Simulation summary

Within PBEsol, Zr₂PbBaO₆ (No. 123) (ε_[001] = +0.8%, uniaxial) (remark: doubtful) is found to have a hole mass (harmonic mean over directions) of 1.521 m_e.